Computed values

YB6 [Pm-3m], r2SCAN structure / PBEsol + Boltzmann transport with a constant mean free path (remark: the same calculation in r2SCAN missed its lab check) / apparent carrier conc. n_Hall at 295 K (from magnitude of avg. R_H) 3.12 ×10²² cm⁻³ / μ_H(295 K) per nm of mean free path 1.29 cm2/V·s
Be:HfO2 in the antipolar Pbca phase, 6.25 cation% Be, with compensating V_O on 3.12% of O sites, zero external stress, random alloy modelled by one Hf30Be2O62 SQS / DFT (LDA) (remark: not checked against measurements) / pseudocubic lattice parameter, shortest axis 4.964 Å / intermediate pseudocubic lattice parameter 5.019 Å / longest pseudocubic lattice parameter 5.145 Å
HfSiO4/Si(001) stack, O atom (bonded to 2 Si at 1.64 to 1.66 Å with an angle of 141°; 4.2 Å from the defect's centre; 0.1 Å into the Si from the interface) at a Si dangling bond (backed by three Si) (charge -1; 0.3 Å into the Si from the interface) in a stack / DFT-HSE06 (remark: one small model of the interface) / IAO partial charge on O in the ground state -0.90 e
wurtzite ZnO with Be on 50% of the cation sites, stress-free, one quasi-random Zn24Be24O48 cell, single domain / DFT-r2SCAN (remark: the same calculation in r2SCAN+rVV10 missed its lab check; functionals disagree widely) / 33 component of the piezoelectric strain tensor d 4.1 pm/V / effective d33,f of a film clamped by its substrate, along c 2.00 pm/V